Relaxed structures from a DFT study of an O vacancy near the interface of amorphous SiO2 on monolayer MoS2

They can include metastable forms and reference structures, such as a clean host or a free molecule. Learned potentials proposed many of the starting structures, and made any amorphous part.

A periodic cell (H16Mo32O171S64Si82), relaxed in HSE06+D3(BJ):
365
Lattice="12.6898 10.9897 0 -12.6898 10.9897 0 0 0 22.2049" pbc="T T T"
S -0.778 2.79 1.551
S 2.392 2.796 1.561
S -5.544 5.531 1.568
S -2.365 5.538 1.556
S 0.812 5.545 1.559
S 3.977 5.537 1.567
S -7.128 8.285 1.572
S -3.953 8.292 1.561
S -0.786 8.284 1.566
S 2.404 8.289 1.597
S 5.563 8.287 1.567
S 8.741 8.294 1.563
S -11.885 11.031 1.567
S -8.716 11.034 1.567
S -5.545 11.033 1.562
S -2.367 11.027 1.557
S 0.806 11.034 1.568
S 3.974 11.038 1.568
S 7.144 11.035 1.562
S 10.323 11.025 1.556
S -7.124 13.781 1.563
S -3.951 13.775 1.559
S -0.778 13.781 1.559
S 2.391 13.788 1.569
S 5.563 13.783 1.568
S 8.737 13.775 1.557
S -5.541 16.52 1.565
S -2.362 16.527 1.562
S 0.81 16.533 1.569
S 3.975 16.526 1.575
S -0.786 19.27 1.572
S 2.402 19.273 1.604
Mo 0.807 1.877 3.095
Mo -3.948 4.616 3.094
Mo -0.779 4.627 3.086
Mo 2.391 4.624 3.104
Mo -5.531 7.368 3.096
Mo -2.372 7.368 3.095
Mo 0.801 7.368 3.104
Mo 3.984 7.362 3.109
Mo 7.159 7.368 3.092
Mo -10.299 10.128 3.114
Mo -7.129 10.123 3.105
Mo -3.958 10.113 3.096
Mo -0.782 10.115 3.1
Mo 2.392 10.128 3.113
Mo 5.561 10.123 3.104
Mo 8.731 10.114 3.096
Mo -8.712 12.869 3.098
Mo -5.538 12.864 3.099
Mo -2.367 12.861 3.096
Mo 0.806 12.866 3.102
Mo 3.978 12.869 3.103
Mo 7.152 12.865 3.101
Mo 10.324 12.861 3.092
Mo -7.127 15.609 3.103
Mo -3.948 15.605 3.096
Mo -0.781 15.614 3.097
Mo 2.391 15.613 3.113
Mo 5.562 15.609 3.108
Mo -2.372 18.358 3.101
Mo 0.799 18.357 3.113
Mo 3.984 18.351 3.116
Mo -0.783 21.105 3.102
S -0.777 2.804 4.607
S 2.391 2.79 4.638
S -5.529 5.535 4.636
S -2.367 5.534 4.623
S 0.797 5.536 4.639
S 3.979 5.531 4.645
S -7.112 8.281 4.63
S -3.954 8.282 4.634
S -0.788 8.283 4.638
S 2.391 8.286 4.643
S 5.579 8.278 4.624
S 8.731 8.283 4.633
S -11.891 11.042 4.644
S -5.538 11.036 4.638
S -2.376 11.023 4.62
S 0.798 11.038 4.645
S 3.978 11.047 4.641
S 7.151 11.036 4.638
S 10.31 11.025 4.619
S -8.713 11.05 4.639
S -7.124 13.779 4.639
S -3.948 13.776 4.636
S -0.782 13.787 4.62
S 2.39 13.778 4.645
S 5.567 13.777 4.644
S 8.745 13.776 4.635
S -5.532 16.525 4.632
S -2.371 16.523 4.631
S 0.796 16.525 4.649
S -0.79 19.275 4.645
S 2.39 19.278 4.649
S 3.98 16.521 4.653
H 4.82 8.715 6.825
H -7.858 8.813 6.808
O -1.555 1.413 7.073
H -0.89 6.782 7.206
O -1.768 12.434 7.163
H -0.91 17.723 7.265
O 4.515 9.431 7.387
O -8.162 9.507 7.399
H -1.958 11.555 7.496
H 10.695 11.644 7.459
O -1.736 4.019 7.627
O -1.684 6.698 7.738
H -2.549 8.324 7.701
O 9.56 9.011 7.704
O -1.806 15 7.717
H -2.576 19.203 7.707
O -3.08 9.134 7.754
O -1.702 17.663 7.804
O 0.611 2.794 7.859
O 7.104 9.808 7.949
O 0.517 13.703 7.892
Si -1.016 2.621 7.988
O -5.582 9.848 8.001
Si -1.113 13.586 8.07
Si 5.575 10.09 8.405
Si -7.114 10.092 8.47
O 5.191 11.653 8.535
Si -1.875 5.318 8.589
Si 8.313 9.043 8.718
Si -4.354 9.087 8.741
O -7.492 11.643 8.704
Si -1.906 16.299 8.679
O 3.007 13.11 8.795
O -9.616 13.202 8.812
Si 1.518 2.388 9.15
O -4.755 7.573 9.146
O -3.365 5.359 9.191
O 7.871 7.569 9.225
Si 1.46 13.311 9.162
O -3.38 16.381 9.319
O -6.065 5.345 9.448
Si 4.483 12.799 9.408
O 5.44 14.088 9.371
Si -8.201 12.824 9.521
O -1.32 2.281 9.561
O -7.188 14.067 9.562
O 0.897 0.963 9.691
O -0.708 5.199 9.697
O 0.821 11.913 9.748
O -1.369 13.282 9.659
O -6.073 16.321 9.653
Si -4.681 6.105 9.779
O -0.71 16.174 9.754
O -7.213 9.344 9.895
O 5.496 9.443 9.878
Si -4.7 17.117 9.914
O 8.684 9.876 10.047
O -4.038 9.864 10.115
O 4.032 5.095 10.241
Si 5.515 15.453 10.22
O 4.048 16.104 10.181
O 1.271 3.51 10.309
O 1.651 6.101 10.346
O 11.155 10.771 10.307
O 1.27 14.461 10.304
Si -0.582 1.087 10.371
Si -7.194 15.439 10.405
O 1.654 17.045 10.407
O -1.614 10.826 10.473
Si -0.625 12.101 10.485
Si 0.57 4.932 10.635
O 3.758 7.635 10.572
Si 0.574 15.872 10.673
O 3.728 18.594 10.711
Si 3.138 6.217 10.954
Si 4.514 8.953 11.034
Si 9.667 10.717 10.968
O 4.35 12.456 10.982
Si 3.146 17.143 11.004
Si -8.192 8.936 11.087
Si -3.124 10.745 11.071
O 9.106 12.242 11.08
O -8.474 12.514 11.085
O -3.76 12.241 11.186
O -9.317 10.074 11.325
O 3.387 10.075 11.327
O -4.596 6.033 11.394
O -4.595 17.097 11.533
O 5.828 15.303 11.809
O -0.309 1.448 11.924
O -2.148 5.99 11.96
O -0.269 12.508 12.01
O -7.008 15.295 12.021
O -2.145 16.863 12.034
Si -9.07 11.449 12.127
Si 3.713 11.469 12.081
O -3.526 3.656 12.176
O 0.183 5.061 12.217
Si -3.544 5.277 12.348
Si 8.614 13.131 12.339
O -3.672 14.645 12.253
O 0.2 15.964 12.261
O 5.438 8.737 12.352
O -7.274 8.787 12.415
O 6.995 13.13 12.387
O 0.698 10.114 12.49
O 9.709 10.084 12.464
Si -4.226 13.14 12.455
Si -3.578 16.256 12.456
O 0.672 21.018 12.469
O 3.113 6.033 12.563
O -3.098 10.098 12.56
O 2.356 12.137 12.633
O -5.845 13.13 12.579
O 3.134 16.859 12.606
O -0.21 7.661 12.709
O -10.431 12.074 12.722
O -0.216 18.564 12.707
Si 0.714 0.62 12.853
Si -0.819 6.173 12.854
Si 0.825 11.689 12.873
Si -0.805 17.073 12.898
Si 6.061 14.28 13.028
O 4.788 11.096 13.237
O -7.984 11.135 13.289
Si -6.746 14.294 13.279
Si 0.655 8.807 13.431
Si 0.682 19.699 13.401
Si 5.775 9.836 13.501
O 7.307 10.311 13.493
Si -7.001 9.874 13.589
O -5.477 10.357 13.64
O 2.196 19.127 13.57
O 2.164 8.248 13.657
Si 8.863 10.682 13.724
O 9.079 12.301 13.668
O 4.68 13.748 13.686
Si -3.913 10.712 13.828
O -3.694 12.328 13.771
O -3.803 5.592 13.899
Si 2.772 6.777 13.948
O -3.765 16.586 14.013
Si 2.784 17.666 13.962
O 6.874 14.92 14.285
O 0.201 0.808 14.363
O -1.271 6.021 14.403
O 0.455 11.893 14.42
O -5.746 14.976 14.396
O -1.218 16.95 14.46
O 1.644 5.967 14.799
O 4.139 6.887 14.816
O 4.153 17.799 14.826
O 5.487 9.168 14.929
O 0.045 9.31 14.857
O 1.629 16.948 14.863
O 0.133 20.184 14.859
O 2.978 3.821 14.952
Si -2.765 6.055 15.04
O -7.34 9.179 14.995
O 9.394 10.067 15.103
Si -8.359 13.943 15.065
Si -2.695 17.035 15.127
O -3.351 10.091 15.185
Si 4.114 13.801 15.207
O 2.898 14.824 15.237
O -3.355 7.481 15.506
Si -12.263 10.659 15.493
Si 0.271 10.757 15.556
O -8.774 12.475 15.611
O -3.238 18.479 15.583
O 3.583 12.367 15.711
Si 1.965 4.745 15.81
Si -7.915 7.915 15.818
Si 4.797 7.991 15.785
O -10.711 10.719 15.921
Si 6.833 14.628 15.88
Si -5.845 14.793 16.007
Si 1.846 15.783 15.971
Si 9.27 8.94 16.25
O 5.278 14.322 16.215
O 0.698 3.863 16.33
O -2.717 5.023 16.276
Si -3.446 8.898 16.259
O 7.716 13.314 16.265
O -7.435 14.609 16.259
O 1.623 10.727 16.429
O 0.561 14.893 16.444
O -2.652 16.021 16.381
O -0.94 11.224 16.469
O -5.063 13.445 16.482
O 3.644 8.661 16.698
O 12.19 11.024 16.719
Si -9.774 11.794 16.675
O -5.263 4.855 16.777
O -6.728 7.364 16.792
O 5.926 7.4 16.803
O -9.085 8.472 16.782
Si 2.691 11.82 16.94
O -5.2 16.005 16.873
O 7.839 9.152 17.008
O 2.67 5.344 17.144
O -4.836 9.114 17.085
O -2.164 8.917 17.221
O 9.894 12.179 17.244
O 2.463 16.428 17.324
O -2.214 20.043 17.293
O 2.018 1.9 17.436
Si -3.78 4.86 17.482
O -3.059 12.15 17.603
Si 8.569 13.01 17.619
Si -3.724 15.948 17.589
Si 0.832 2.969 17.702
O 1.937 13.032 17.691
O -8.932 10.977 17.777
Si -1.508 11.824 17.846
Si 11.354 11.836 17.821
Si 0.655 14.025 17.836
Si -6.02 8.34 17.9
Si 6.673 8.393 17.866
Si -4.279 13.151 17.879
O 3.653 11.046 17.972
O -0.52 2.209 18.141
Si -8.844 9.394 18.091
Si 3.854 9.446 18.102
O -3.63 3.443 18.237
O -0.662 13.167 18.193
O -3.655 14.558 18.403
O -3.489 6.05 18.505
O -7.267 9.204 18.519
O 5.448 9.295 18.478
H 7.02 11.616 18.474
O -3.386 17.161 18.568
Si 2.321 5.227 18.733
O -0.02 8.502 18.707
Si -1.535 9.071 18.698
O 7.668 12.271 18.734
H -5.855 11.86 18.832
O -0.071 19.62 18.774
Si -1.585 20.195 18.77
O 1.304 3.961 18.886
Si 2.094 16.288 18.908
O -1.428 10.675 18.998
O -5.284 12.605 19.018
O 0.995 15.081 19.016
O 2.722 8.883 19.104
O -10.022 8.991 19.117
O 11.19 10.81 19.077
O -5.274 7.72 19.189
O 7.423 7.785 19.156
H 4.324 4.414 19.266
O 1.586 6.538 19.274
Si 1.34 8.111 19.513
O 1.486 17.656 19.466
O 3.682 5.048 19.586
Si -3.796 7.179 19.62
H 3.899 15.175 19.616
Si 1.282 19.249 19.594
O -2.59 8.277 19.654
Si -3.798 18.277 19.662
O -2.628 19.405 19.739
O 3.416 15.983 19.786
O 0.993 8.464 21.042
O -3.859 6.579 21.109
O -3.918 17.671 21.144
O 0.966 19.711 21.1
H -4.64 6.102 21.393
H -4.697 17.175 21.396
H 1.684 8.404 21.709
H 1.649 19.601 21.769
